DFT results

Task: estimate the DFT-r2SCAN result for Mg3Rh2PdSn3 (space group P-62m).
Answer: DOS at the Fermi level 0.21 per eV per atom